When Si on the C site adjacent to Si-site Ti (Si_C–Ti_Si) in 4H-SiC (4H polytype, charge +3, spin 1/2, on the quasi-cubic site of C and the quasi-cubic site of Si, about Cs symmetry, nucleus: Si with 3 C at 1.78 to 1.88 Å and 1 Ti at 2.25 Å, 2.25 Å from the atom with the most spin) is calculated with r²SCAN on HSE06 geometries (remark: the ground state is unsure), the net spin on the atom (in its Voronoi cell) is -0.021 electrons.
We ran DD-PBE0 on HSE06 geometries on Hf-site Zr adjacent to a vacancy on the O sublattice (Zr_Hf–V_O) in polar orthorhombic HfO2 [Pca2_1] (charge -1, spin 1/2, on the O site with 4 Hf at a mean 2.18 Å, about C1 symmetry, nucleus: Hf with 6 O at 2.08 to 2.20 Å, 3.33 Å from the atom with the most spin) (remark: the electron may be partly the host's own) and found that its net spin on the atom (in its Voronoi cell) is 0.099 electrons.